First-principles data

[PBE0-D3(BJ)] gas-phase reaction WO(OiPr)4 → WO(OiPr)3 + OiPr (remark: not checked against measurements): bond dissociation enthalpy at 298 K = 361.2 kJ/mol, reaction entropy at 298 K and 1 bar = 214 J/(mol K)
[r²SCAN+rVV10] amorphous InGaZnO4 with 6.9 OH per nm², C atom (bonded to 3 H and N; one of 8 alike) of intact adsorbed Sn(NMe2)4, coverage 0.86 per nm² (remark: one small patch, and a learned potential made the glass; the surface is metastable, as it has a lower form; at best metastable, as a reacted form is lower): bond length C-H = 1.09 Å, bond length C-N = 1.48 Å, height above the adsorbate-free surface's top heavy atom = 0.7 Å
[r²SCAN+rVV10//rev-vdW-DF2] an adlayer of CHC on Ru(10-15), 1.35 nm² cell (remark: at best metastable in rev-vdW-DF2): mean formation energy per adsorbate (10.3 per nm², against CH4(g) and H2(g)) = 2.63 eV
[ωB97M-V without VV10//ωB97X-D3(BJ)] gaseous SnH2F, name: fluorodihydridotin (remark: not checked against measurements): mean static electronic polarizability = 6.31 Å³
[r²SCAN+rVV10//rev-vdW-DF2] reaction 10/3 Al3Ti(s) + TiF4(g) → 13/3 TiAl2(s) + 4/3 AlF3(s) (remark: this method missed its lab check, putting depositions too far uphill): electronic reaction energy = -4.06 eV, reaction free energy with each gas at 1 bar (200 °C) = -2.87 eV, reaction free energy with each gas at 1 bar (300 °C) = -2.64 eV, reaction free energy with each gas at 1 bar (400 °C) = -2.42 eV
[r²SCAN+rVV10] zinc-blende phase of Al0.67Sc0.33N in which magnesium substitution for 6.25% of the cations is compensated by vacancies on 2.08% of the nitrogen sublattice, zero stress, one Al29Sc16Mg3N47 special quasirandom structure (SQS): volume per cation site = 23.76 Å³
[PBEsol + Boltzmann transport with a constant mean free path] BaCu6As2 (P4/mmm), r2SCAN structure (remark: the same calculation in r2SCAN missed its lab check): apparent carrier density from the size of the mean Hall coefficient at 295 K = 2.25 ×10²² cm⁻³, Hall mobility at 295 K per nm of mean free path = 1.75 cm²/(V s)
[HSE] interstitial O near the a-Al2O3/a-InGaZnO4 interface, distance to interface 1 = 0.5 Å, in a-InGaZnO4, CN(O) = 1 at q = +2, CN(Ga) = 2 and CN(Zn) = 1 at q = -2 (remark: one site in one model; includes a wider rearrangement of the stack; the defect moves or rebonds away from this site; this method missed its lab check): effective correlation energy U (charge 0) = 0.66 eV